First-principles data

Compound	Space group	System	Method	Remark	Result
monoclinic Gd2ZrO5	C2/c	-	r2SCAN+U ΔSCF, scaled to measurement	in a strongly distorted host	predicted lowest Ce³⁺ 4f → 5d excitation energy 2.95 eV
orthorhombic Ti4GeSi7	I2_12_12_1	B interstitial	r2SCAN	-	volume change on inserting one B atom 4.1 Å³; change in total cell magnetisation on addition of one boron atom 0.00 μ_B
orthorhombic Ba2La2Co4O11	Pmmm	-	HSE06	-	atomic volume 12.7 A^3/atom
rhombohedral Ta4Nb2Fe7	R-3m	-	r2SCAN	-	density ρ 11.57 g/cm^3; E_hull (compound itself excluded from the hull) 3 meV/atom; E_coh 6.02 eV atom⁻¹; density of states at the Fermi energy 0.79 per eV per atom
trigonal Ta6CN2	P-31m	-	r2SCAN	−2.38 eV and −2.95 eV on other faces	Ead of F using r²SCAN -2.454 eV
tetragonal MnPd6Bi	P4/mmm	-	r2SCAN	the magnetic order is undecided	net magnetization 0.61 μ_B/atom
orthorhombic Sr3Ag3Cd2	Cmcm	-	r2SCAN	-	bulk modulus 37 GPa
orthorhombic BiSc4Se3	Pmmm	-	r2SCAN+rVV10	-	atomic volume 21.8 A^3/atom
orthorhombic SrGe2	-	-	r2SCAN	-	E_f -0.56 eV atom⁻¹
Ag3TaSe2S2	C2	-	r2SCAN+rVV10	-	E_f -0.45 eV atom⁻¹
trigonal Ti2SnO6	P-31m	Fe-for-Sn substitution	r2SCAN, against HSE06's band edges	-	position of the defect's donor level below E_CBM 2.54 eV; acceptor charge transition level referenced to the VBM 0.93 eV; min(ET − EV, EC − ET) for the deepest defect level 0.93 eV
cubic vacancy-ordered double perovskite Rb2SnI6	-	-	HSE06	-	calculated bandgap energy 0.85 eV
tetragonal BaLa2ZnS5	I4/mcm	-	DD-RSH-CAM with spin-orbit coupling	-	calculated bandgap energy 2.62 eV
tetragonal ScAg4	I4/m	-	r2SCAN	-	modulus of rigidity 39 GPa; Young's modulus of elasticity 105 GPa
monoclinic Zr8N7	C2/m	-	a calculation of the electrons' pair interaction (RPA screening on LDA's bands)	-	Coulomb parameter μ 0.18
orthorhombic Y2Pd4Zn3 (110)	Cmce	-	r2SCAN	-	E_surf 1.36 J m-2
triclinic Cu4Mo5O17	P-1	-	r2SCAN	-	energy of the self-trapped hole level above the valence band maximum 0.16 eV; hole self-trapping energy 0.04 eV
orthorhombic Sr2La2O5	Cmce	-	the RPA on the rivals' mixture (on r2SCAN's orbitals)	-	RPA energy relative to competing phases 67 meV/atom
tetragonal Fe4Ni3 (105)	I4/mmm	-	r2SCAN	-	E_surf 2.47 J m-2
tetragonal PmAgSb2	P4/nmm	-	r2SCAN+rVV10	-	modulus of rigidity 37 GPa; Young's modulus of elasticity 95 GPa
orthorhombic Li8As2Se	Immm	-	r2SCAN+rVV10	-	density ρ 2.81 g/cm^3; E_hull (compound itself excluded from the hull) 35 meV/atom; E_coh 2.93 eV atom⁻¹
orthorhombic YRu2B2	Fddd	-	r2SCAN	-	E_f -0.62 eV atom⁻¹
triclinic Li3Nb4VO12	P1	-	r2SCAN	-	E_f -2.73 eV atom⁻¹
Ca3MgTe4	Cmmm	-	G0W0@r2SCAN	-	calculated G₀W₀ gap 2.88 eV
hexagonal Zr3Ti2Al3	P6_3/mcm	-	r2SCAN	-	atomic volume 19.2 A^3/atom
rhombohedral HoInTe2	R-3m	-	r2SCAN+rVV10	4f levels left out	calculated bandgap energy 0.00 eV
monoclinic Y2Cl3	C2/m	-	vdW-DF3-opt2	-	atomic volume 25.3 A^3/atom
triclinic TaNbTe4	P1	-	r2SCAN+D4	-	density ρ 8.05 g/cm^3; E_hull (compound itself excluded from the hull) 8 meV/atom; density of states at the Fermi energy 0.37 per eV per atom
monoclinic IrP2	P2_1/c	-	r2SCAN+rVV10	-	E_f -0.83 eV atom⁻¹
tetragonal Fe4Co (001)	I4/m	-	r2SCAN	-	work function φ 3.75 eV
PbZn16Ti7O32	C2	-	r2SCANh	-	E_f -2.26 eV atom⁻¹
trigonal Mg4CdTe5	P3m1	-	G0W0 with spin-orbit coupling	-	calculated bandgap energy 2.74 eV